Calculations on MnOF (I-42d) with r2SCAN+U yield a theoretical band gap Eg of 0.7 eV.